First-principles data

Calculations on orthorhombic zinc manganite (ZnMn2O4) (Fddd) with r2SCAN+U yield an average Bader charge of Zn of 1.35 e, an average Bader charge of Mn of 1.81 e and an average Bader charge of O of -1.24 e.
With DFT-r2SCAN, we obtain for trigonal LiSrRhF6 (P312) an average Bader charge of Li of 0.92 e, an average Bader charge of Sr of 1.76 e, an average Bader charge of Rh of 1.67 e and an average Bader charge of F of -0.72 e.
With DFT-r2SCAN, we obtain for Cu4Se5S (Pmmn) an average Bader charge of Cu of 0.54 e, an average Bader charge of Se of -0.29 e and an average Bader charge of S of -0.71 e.
With DFT-r2SCAN, we obtain for CaLaMgTaO6 (Pc) an average Bader charge of Ca of 1.61 e, an average Bader charge of La of 2.15 e, an average Bader charge of Mg of 1.76 e, an average Bader charge of Ta of 2.97 e and an average Bader charge of O of -1.41 e.
With DFT-r2SCAN, we obtain for orthorhombic Li2CdCl4 (Imma) an average Bader charge of Li of 0.91 e, an average Bader charge of Cd of 1.23 e and an average Bader charge of Cl of -0.76 e.
With DFT-r2SCAN, we obtain for rhombohedral Ca2RhAl3 (R-3m) an average Bader charge of Ca of 1.29 e, an average Bader charge of Rh of -2.18 e and an average Bader charge of Al of -0.14 e.
With DFT-r2SCAN, we obtain for Zn5Ga4 (I4/mmm) an average Bader charge of Zn of 0.01 e and an average Bader charge of Ga of -0.01 e.
With DFT-r2SCAN, we obtain for orthorhombic Y4Pt3Sn (Pmm2) an average Bader charge of Y of 1.71 e, an average Bader charge of Pt of -1.85 e and an average Bader charge of Sn of -1.31 e.
With DFT-r2SCAN, we obtain for tetragonal FrCuF4 (P4/mbm) an average Bader charge of Fr of 0.96 e, an average Bader charge of Cu of 1.61 e and an average Bader charge of F of -0.64 e.
Calculations on triclinic Pt4Ag2Au5 (P-1) with DFT-r2SCAN yield an average Bader charge of Pt of -0.13 e, an average Bader charge of Ag of 0.31 e and an average Bader charge of Au of -0.02 e.
Calculations on monoclinic Na4CuAuP2 (C2/m) with DFT-r2SCAN yield an average Bader charge of Na of 0.82 e, an average Bader charge of Cu of -0.02 e, an average Bader charge of Au of -0.69 e and an average Bader charge of P of -1.28 e.
With DFT-r2SCAN, we obtain for monoclinic nickel germanide (NiGe) (C2/m) an average Bader charge of Ni of -0.17 e and an average Bader charge of Ge of 0.17 e.